| compound | space group | system | method | remark | result |
|---|---|---|---|---|---|
| α-Al2O3 | R-3c | Si on Al's site next to a vacancy of O, charge -2, spin 1/2, about C1 symmetry, nucleus: O with 4 Al at 1.87 to 1.94 Å, 3.36 Å from the atom with the most spin | r2SCAN on HSE06 geometries | the sign means little, as η is near 1 | ¹⁷O quadrupolar coupling constant C_Q 2.19 MHz |
| aqueous conversion of [Ce(NH3)(H2O)8]⁴⁺ (tricapped trigonal prismatic, singlet) to [Ce(NH3)(H2O)7]⁴⁺ (square antiprismatic, singlet) | - | any H2O consumed or released counted as liquid water | LC-ωPBE-D3(BJ)/SMD//B3LYP-D4 with no outer waters | not checked against measurements | ΔG°(25 °C) -2.6 kJ mol⁻¹ |
| polar orthorhombic (Pca21) Hf₀.₅Zr₀.₅O₂ with Be on 3.12% of the cation sites and compensating vacancies on 1.56% of the O sites | - | (111) film, -2% biaxial strain, one Zr₁₆Hf₁₅BeO₆₃ SQS | PBEsol | not checked against measurements | lattice parameter a 5.202 Å; unit-cell dimension along the b axis 4.997 Å; unit-cell dimension along the c axis 5.033 Å |
| O-terminated TiN(111) with 1 ML O on the sites of the next N layer and H on 1/3 of the O atoms | - | full inhibitor layer of trimethoxy(propyl)silane (bound by Si(nPr)(OMe)3 + H* → SiC5H13O2* + CH4O), A = 1.62 nm², θ = 1.8 molecules nm⁻² | optB88-vdW//r2SCAN+rVV10 | r2SCAN+rVV10 missed its lab check on layers' densities and losses | mean ΔE_rxn per molecule -1.00 eV; re-adsorption reaction energy of the least strongly bound molecule -0.93 eV |
| an intermediate of the gas-phase silylation Ir(acac)(CO)2 + SiH2Cl2 → Ir(SiHCl2)(CO)2 + Hacac | - | singlet, whose only reacting bonds are the old Ir-O and the new Ir-Si; Hacac: acetylacetone (enol), acac: acetylacetonate | PW6B95-D3(BJ)//ωB97X-D3(BJ) | not checked against measurements | ΔH_298 with respect to the isolated reactants -40.9 kJ mol⁻¹ |
| rock-salt HfN | Fm3̄m | r2SCAN-optimized geometry | PBEsol + Boltzmann transport with a constant relaxation time | the same calculation in r2SCAN missed its lab check on Hall coefficients for a constant mean free path | ordinary Hall effect (OHE) coefficient at 295 K (weak field, negative for electrons) -1.21 ×10⁻¹⁰ m³/C |
| the gas-phase dissociative ionization e⁻ + ZrCpMe → ZrCp + CH3⁺ + 2 e⁻ | - | - | B2GP-PLYP-D3(BJ)//ωB97X-D3(BJ) | not checked against measurements; a ground state's spin is unsure | E_th (thermochemical, 0 K) 12.93 eV |
| O (interstitial) at the C54-TiSi₂ (011) twin GB | - | solute coverage 3.53 nm⁻², axes a < b < c | PBEsol + Landauer transport | the same calculation in r2SCAN missed its lab check on pure metals' clean boundaries | additional specific resistance due to the solute 0.863 fΩ m²; area-specific resistance 1.64 fΩ m²; R̄ 50.1 %; Landauer G/A 0.3052 ×10¹⁵ S/m² |
| HfO₂ (polar orthorhombic, No. 29) doped with Al and Ta on 6.25% and 6.25% of the cation sites respectively | - | (001) film, 0% biaxial strain, one Hf₂₈Al₂Ta₂O₆₄ SQS | LDA | not checked against measurements | lattice parameter a 5.178 Å; unit-cell dimension along the b axis 4.941 Å; unit-cell dimension along the c axis 4.976 Å |
| bare Ru(0001) slab | - | H2 adsorbed, slab cell with a surface area of 1.01 nm² | r2SCAN+rVV10 | the adsorbed molecule has a nearly broken bond | d(H_ads–Ru_surf), shortest 1.70 Å; largest relative increase in intramolecular H–H bond length on adsorption 28 %; sum of the Bader net atomic charges over the adsorbed molecule -0.07 e |
| amorphous Ga-Zn oxide (Ga:Zn = 5:1) | - | O atom (bonded to 3 Ga at 1.85 to 1.90 Å), defect-free, quenched sample 2 | HSE06 on r2SCAN geometries | such values missed their lab check; a learned potential made the glass | C_Q (e²qQ/h) of ¹⁷O 4.12 MHz |
| coherently strained Zn film on clean Ti-terminated TiN(111) | - | 1-ML overlayer | r2SCAN+rVV10 | the slab's magnetism may be an artefact | workfunction 4.43 eV; minimum first-layer–substrate Ti distance 2.72 Å; average Bader charge of the first-layer atoms -0.48 e; size of the outermost atomic layer's Hirshfeld spin moment, per atom 0.00 μB |
| a-InGaZnO (In:Ga:Zn = 1:3:6) | - | O atom (bonded to 1 In, 2 Ga and 1 Zn; 3.65 Å from the defect) at an O vacancy (charge +2; the missing O was bonded to 1 Ga and 3 Zn; nearest metals Zn at 2.1 Å, Zn at 2.4 Å, Ga at 2.5 Å, Ga at 2.9 Å and Zn at 3.2 Å) | HSE06 on r2SCAN geometries | such values missed their lab check; a learned potential made the glass; the structure isn't a minimum in HSE06; includes a lasting rearrangement of the glass | C_Q (e²qQ/h) of ¹⁷O -3.70 MHz |
| EtSH adsorbed on amorphous SiO2 with 2.1 OSiMe3 and 2.1 OH per nm² | - | molecularly adsorbed at 0.69 per nm² | r2SCAN+rVV10 | distant slab atoms move, so it may depend on the cell's size; one small patch, and a learned potential made the glass; the surface is metastable, as it has a lower form | closest H···S hydrogen-bonding contact, surface O-H as donor 2.19 Å; maximum adsorption-induced S–C bond length change 0.012 Å |
| MgZn₇Se₈ | F4̄3m | Mg-site La, chemically ordered alloy, growth conditions giving the lowest formation energy, Δμ(La) = -3.31 eV, Δμ(Mg) = -1.26 eV with respect to elemental La and Mg | r2SCAN with HSE06 band edges + a hydrogenic model with r2SCAN's band mass | not checked against measurements | formation energy in the 0 charge state with the Fermi level at the valence band maximum 2.88 eV |
| Rh(111) (clean surface) | - | surface Rh atom (bonded to 9 Rh, and to 2 C of the adsorbate; 0.2 Å above the adsorbate-free surface's top heavy atom; one of 2 alike) beside intact adsorbed pyrrole, adsorbed at a surface density of 1.01 × 10¹⁴ per cm² | r2SCAN ΔSCF on r2SCAN+rVV10 geometries | its lab check passed, but had no case like this | binding energy of the Rh 3d5/2 photoemission line (zero at the Fermi level, calibrated using one measured line) 307.27 eV; Rh 3d5/2 relative binding energy (substrate line set to zero) 0.05 eV; initial-state component of the Rh 3d5/2 binding energy shift with respect to the substrate line -0.24 eV; relaxation contribution to the Rh 3d5/2 chemical shift with respect to the substrate peak 0.29 eV |
| a-InGaZnO (In:Ga:Zn = 1:3:2) | - | Zn atom (neighbours O at 1.94, 1.98, 2.09 and 2.44 Å; nearest metal In at 2.95 Å; 2.01 Å from the defect) at an O vacancy (charge +1; the missing O was bonded to 1 In, 1 Ga and 1 Zn; nearest metals Ga at 1.7 Å, Zn at 2.0 Å, In at 2.5 Å, Ga at 3.1 Å and In at 3.4 Å) | r2SCAN | not checked against measurements; a learned potential made the glass; the isotropic part lacks core polarization; this form is never the stable one in HSE06 | ⁶⁷Zn isotropic hyperfine parameter A_iso 109 MHz; principal value of A(⁶⁷Zn) with the smallest magnitude 100 MHz; ⁶⁷Zn hyperfine tensor eigenvalue of second-largest magnitude 103 MHz; ⁶⁷Zn hyperfine tensor eigenvalue of greatest magnitude 124 MHz |
| a free-standing (111) film of 5 cation layers cut from non-polar orthorhombic (Pbcn) ZrO2 | - | indexed on a 5.0 × 5.6 × 5.2 Å cell, with 2 × (O replaced by 2 F) on each face per 48 Å² cell | one-shot HSE06 on r2SCAN+rVV10 orbitals and geometries | not checked against measurements; the Pbcn crystal isn't quite a minimum | surface formation energy (mean of both faces, relative to the crystal and free HF and H2O at 0 K) -0.32 J/m2; energy with respect to the bulk monoclinic (P21/c) phase and isolated HF and H₂O molecules at 0 K 12.6 meV per cation; ΔE_rxn per O exchanged for 2 F (clean-slab reference, HF consumed, H₂O formed, negative if favored) -2.314 eV; ionization energy shift with respect to the bare film (referenced to the bulk band edge, average of both faces) 1.45 eV |
| fluorinated (110) surface of rutile TiO₂ carrying 5.2 F/nm² in terminal positions and 5.2 F/nm² in bridging positions | - | etch step *TiF2 + *O + HF(g) + HF(g) → *TiF2-F + *O-H + HF(g) (HF splitting its H-F bond over TiF2 and O, with a second HF as the proton's relay), initial bond lengths of one Ti at the site: Ti–O 1.86, 1.90, 1.90, 2.02 Å and Ti–F 1.97, 1.97 Å, 1.15 nm² cell | rev-vdW-DF2//r2SCAN+rVV10 | not checked against measurements; a better way to the gas may need less; sensitive to the slab's thickness; the surface is metastable, as it has a lower form | product desorption energy 0.29 eV |
| splitting of W(CH₃)₂* into W(CH₃)* and CH₃* on the tetragonal WSi₂(112) surface with silicon as the outermost layer | - | - | rev-vdW-DF2 | this method puts whole depositions too far uphill | Δ_rE for separately adsorbed species -0.57 eV |
| amorphous InGaZnO₄ quenched at 270 K/ps | - | O atom (bonded to 2 In, 1 Ga and 1 Zn at 1.82 to 2.25 Å), non-defective cell, melt-quench realization 8 | r2SCAN with semicore states | such values missed their lab check; a learned potential made the glass | C_Q (e²qQ/h) of ¹⁷O -3.59 MHz |
| an isolated pair of neutral Be and Mo atoms | - | lowest electronic state found, spin-unrestricted | scalar-relativistic r2SCAN | - | N_α − N_β at R = 0.35 Å 2; N_α − N_β at R = 0.4 Å 2; N_α − N_β at R = 0.45 Å 2; N_α − N_β at R = 0.5 Å 2; N_α − N_β at R = 0.6 Å 2; N_α − N_β at R = 0.7 Å 2 |
| Ru substituting for Al at the asymmetric 52.2° grain boundary (3 -4 0)/(2 -11 10) (Σ75) in CsCl-type RuAl | - | lowest arrangement found, 1.5 antisite atoms per nm² | PBEsol + Landauer transport | the same calculation in r2SCAN missed its lab check on pure metals' clean boundaries; includes any change in the boundary's own structure; without spin, though a magnetic state lies lower | additional specific resistance due to the solute 0.021 fΩ m² |
| initially bare Si0.5Ge0.5(100), with buckled dimers (p(2×2)), after adsorbing 4.9 Br per nm² | - | 1.23 nm² cell | HSE06//r2SCAN+rVV10 | one random arrangement of the alloy; r2SCAN+rVV10 missed its lab check on level shifts | valence band maximum of the slab's upper half relative to vacuum -6.13 eV; E_LUMO − E_vac for the upper half of the slab -5.11 eV |
| Cu₂O | Pn3̄m | F interstitial, at the chemical-potential limit giving the lowest formation energy, Δμ(F) = -2.8 eV (elemental reference) | r2SCAN with HSE06 band edges + a polaron self-interaction correction | a lower state may be missing; not checked against measurements | formation energy in the 0 charge state with the Fermi level at the valence band maximum 1.28 eV |
| Si(100)-(2×1), with one H on each dimer atom | - | band of the Si-H stretch of SiH bonded to three Si (3 modes per cell) at the reacting site before the step Si-H* + Hf(NEtMe)4 → Si-Hf(NEtMe)3* + HNEtMe, 1.2 nm² cell | r2SCAN+rVV10 | - | avg. bond length (stretching bonds) 1.493 Å; longitudinal interatomic force constant (Cartesian IFC) of the bond 16.1 eV/Å² |
| gaseous Zn(OH)(iPr-amd) | - | name: (N,N'-diisopropylacetamidinato)(hydroxo)zinc | r2SCAN-D4//ωB97X-D3(BJ) | not checked against measurements; the ion is at best metastable | vertical electron detachment energy of the anion 0.99 eV |
| planar-constrained hexagonal h-AlN with 12.5% of the cations replaced by Mg and 12.5% by Si | - | fully relaxed, single Al₃₆Mg₆Si₆N₄₈ SQS | r2SCAN | not checked against measurements | lattice parameter a 3.305 Å; unit-cell dimension along the c axis 4.142 Å |
| elementary step AlBrI₃* → AlBrI₂* + I* at the Al/Sc-terminated (111) surface of Al₃Sc | - | - | r2SCAN+rVV10//rev-vdW-DF2 | the same calculation in rev-vdW-DF2 missed its lab check | transition-state energy relative to the adsorbed reactant 0.25 eV |
| beta-Si3N4 | P63/m | Fe on Si's site, charge -2, spin 2, about Cs symmetry, nucleus: N with 2 Si at 1.64 to 1.65 Å and 1 Fe at 1.95 Å, 1.95 Å from the atom with the most spin, mean of 2 alike | r2SCAN on HSE06 geometries | in a test radical the isotropic part was over 25% off the all-electron value | isotropic part of the nitrogen-14 hyperfine tensor 2.41 MHz; dipolar hyperfine coupling T of ¹⁴N (A∥ = A_iso + 2T) -0.61 MHz |
| gaseous TiCl4(OMe2) | - | - | PBE0-D3(BJ) | - | total dipole moment 4.75 D; HOMO level -8.73 eV; calculated energy difference between the LUMO and the HOMO 5.32 eV; ZPE correction to the electronic energy 232.0 kJ mol⁻¹; standard molar entropy S°_m(298 K) 465 J/(mol K); calculated harmonic wavenumber of the strongest IR absorption band 481 cm⁻¹ |
| amorphous Ga₂O₃ | - | O atom (neighbours Ga at 1.82 Å (which has 3 O), Ga at 1.87 Å (5 O), Ga at 1.89 Å (5 O); 3.2 Å from the defect) at an O vacancy (charge +1; the missing O was bonded to 3 Ga; nearest metals Ga at 1.8 Å, Ga at 1.9 Å, Ga at 2.2 Å, Ga at 3.4 Å and Ga at 3.5 Å) | HSE06 on r2SCAN geometries | a learned potential made the glass; this form is never the stable one in HSE06 | site-projected s spin magnetisation (PAW sphere) 0.006 electrons; p-orbital spin population in the atom's PAW sphere 0.036 electrons |